First-principles data

Task: estimate the rev-vdW-DF2 result for AlFeO6Ti2 [No. 25].
Answer: density of states within about 0.2 eV of the Fermi level 0.543 states/eV per atom and spin polarisation near the Fermi level 15.87 %

Q: What does DFT (PBE) give for CsCl-type RuSi [No. 221] (constrained to the RuAl lattice)?
A: The density of states within about 0.2 eV of the Fermi level is 0.154 states/eV per atom.

Task: estimate the DFT-LDA result for CoCu3Ni2Sn2 [No. 6] (uniaxial ε_[100] = +3%, ε_⊥ = 0).
Answer: density of states within about 0.2 eV of the Fermi level 0.616 states/eV per atom, energy relative to the unstrained cell 7.324 meV/atom and uniaxial stress, positive in tension 5.747 GPa

Q: What does PW91 give for O2SeSrW [No. 123]?
A: The density of states within about 0.2 eV of the Fermi level is 0.546 states/eV per atom.

Task: estimate the DFT (PBEsol) result for VAlO3 [R-3] (-4.5% biaxial strain in the (0001) plane).
Answer: density of states within about 0.2 eV of the Fermi level 0.334 states/eV per atom, spin polarisation near the Fermi level -90.70 %, largest spin moment on one atom 0.692 μB, energy relative to the unstrained cell 32.96 meV/atom and mean in-plane stress, positive in tension -14.30 GPa

Q: What does DFT (PBEsol) give for NbO4Zr [No. 115]?
A: The density of states within about 0.2 eV of the Fermi level is 0.635 states/eV per atom.

Q: What does DFT (PBEsol) give for westerveldite (AsFe) ((001) biaxial strain, ε = +1.6%) (remark: doubtful)?
A: The density of states within about 0.2 eV of the Fermi level is 0.372 states/eV per atom and the energy relative to the unstrained cell is 5.974 meV/atom.

Task: estimate the SCAN result for HfN3VZr [No. 156] (remark: doubtful).
Answer: density of states within about 0.2 eV of the Fermi level 0.482 states/eV per atom

Task: estimate the DFT (PBE) result for a sheet of NiO (under an in-plane biaxial strain of -0.75%).
Answer: density of states within about 0.2 eV of the Fermi level 0.685 states/eV per atom, spin polarisation near the Fermi level -36.38 % and largest spin moment on one atom 0.841 μB

Q: What does r2SCAN meta-GGA give for AgLi2Sn [No. 216]?
A: The density of states within about 0.2 eV of the Fermi level is 0.260 states/eV per atom and the mean Fermi velocity is 10.34 10⁵ m/s.

Q: What does SCAN give for Cs2PtS4Sn2 [No. 69]?
A: The density of states within about 0.2 eV of the Fermi level is 0.597 states/eV per atom.

Q: What does PBE+D3(BJ) give for AuGaS2 [No. 187]?
A: The density of states within about 0.2 eV of the Fermi level is 0.286 states/eV per atom.

Task: estimate the r2SCAN meta-GGA result for PbS2V [No. 194] (remark: doubtful).
Answer: density of states within about 0.2 eV of the Fermi level 0.374 states/eV per atom

Q: What does DFT (PBEsol) give for Ba2F3N3Zr2 [No. 99] (remark: doubtful: the k-mesh, or the interpolation on it, may be too coarse)?
A: The density of states within about 0.2 eV of the Fermi level is 0.142 states/eV per atom.

Task: estimate the DFT (PBE) result for AsHSr2 [No. 123] (remark: doubtful).
Answer: density of states within about 0.2 eV of the Fermi level 0.041 states/eV per atom

Task: estimate the r2SCAN meta-GGA result for NZr [No. 194].
Answer: density of states within about 0.2 eV of the Fermi level 0.326 states/eV per atom

Q: What does DFT (PBEsol) give for C4Ti3W [No. 166] ((0001) biaxial strain, ε = -1%)?
A: The density of states within about 0.2 eV of the Fermi level is 0.265 states/eV per atom, the energy relative to the unstrained cell is 3.904 meV/atom and the mean in-plane stress, positive in tension is -6.357 GPa.

Task: estimate the DFT (PBEsol) result for ThCr2Si2-type As2LaNi2 (under an applied pressure of 1.5 GPa).
Answer: density of states within about 0.2 eV of the Fermi level 0.447 states/eV per atom

Task: estimate the DFT-LDA result for Fe4SeTe3 [No. 99] (uniaxial ε_[100] = -4.5%, ε_⊥ = 0).
Answer: density of states within about 0.2 eV of the Fermi level 0.616 states/eV per atom, spin polarisation near the Fermi level 15.06 % and largest spin moment on one atom 2.295 μB

Task: estimate the r2SCAN meta-GGA result for CuIrLu4Zn2 [No. 166] (remark: doubtful).
Answer: density of states within about 0.2 eV of the Fermi level 0.382 states/eV per atom

Q: What does DFT (PBE) give for BaBi2Ru [No. 139] (remark: doubtful)?
A: The density of states within about 0.2 eV of the Fermi level is 0.445 states/eV per atom.

Task: estimate the revPBE result for AgAl3Cu2 [No. 123].
Answer: density of states within about 0.2 eV of the Fermi level 0.339 states/eV per atom

Q: What does DFT-LDA give for AlGa2Mn2 [No. 65]?
A: The density of states within about 0.2 eV of the Fermi level is 0.675 states/eV per atom, the spin polarisation near the Fermi level is -25.43 % and the largest spin moment on one atom is 2.390 μB.

Q: What does PBE+SOC give for B2 AgSc?
A: The density of states within about 0.2 eV of the Fermi level is 0.838 states/eV per atom and the mean Fermi velocity is 4.377 10⁵ m/s.

Q: What does DFT-LDA give for RbAgF3 [Pm-3m] (+0.5% uniaxial strain along [111])?
A: The density of states within about 0.2 eV of the Fermi level is 0.257 states/eV per atom, the energy relative to the unstrained cell is 0.046 meV/atom and the uniaxial stress, positive in tension is 0.213 GPa.

Q: What does DFT (PBEsol) give for C2HfZr [No. 166]?
A: The density of states within about 0.2 eV of the Fermi level is 0.151 states/eV per atom and the mean Fermi velocity is 5.761 10⁵ m/s.

Task: estimate the DFT (PBE) result for Hg2SSe [No. 38].
Answer: density of states within about 0.2 eV of the Fermi level 0.387 states/eV per atom and mean Fermi velocity 5.328 10⁵ m/s

Q: What does r2SCAN meta-GGA give for GaSe [F-43m]?
A: The density of states within about 0.2 eV of the Fermi level is 0.733 states/eV per atom and the mean Fermi velocity is 4.223 10⁵ m/s.

Q: What does DFT (PBE) give for Mo3Ni [No. 10]?
A: The density of states within about 0.2 eV of the Fermi level is 0.893 states/eV per atom and the mean Fermi velocity is 3.530 10⁵ m/s.

Task: estimate the PBEsol+D3 result for AgAl5Cu4 [No. 12] (uniaxial strain ε = +3.6% along [010]).
Answer: density of states within about 0.2 eV of the Fermi level 0.220 states/eV per atom

Q: What does PBE+rVV10L give for CoPdSi2 [No. 4] ((001) biaxial strain, ε = -1.5%)?
A: The density of states within about 0.2 eV of the Fermi level is 0.412 states/eV per atom.

Task: estimate the revPBE result for CGe2Si3 [No. 156].
Answer: density of states within about 0.2 eV of the Fermi level 0.122 states/eV per atom